Simulation summary

When the gas-phase protolysis Cu(dmap)2 + HI → Cu(dmap)I + Hdmap (Hdmap: 1-dimethylamino-2-propanol, dmap: 1-dimethylamino-2-propoxide) is calculated with ωB97X-D3(BJ), the Cu–O bond distance (reacting bond, first reactant) is 1.88 Å, the Cu-O Mayer BO (reacting bond, reactant 1) is 1.17, the q_Hirshfeld(Cu) in the first reactant is 0.57 e, the H–I bond length (reacting bond, second reactant) is 1.61 Å and the H-I Mayer BO (reacting bond, reactant 2) is 0.99.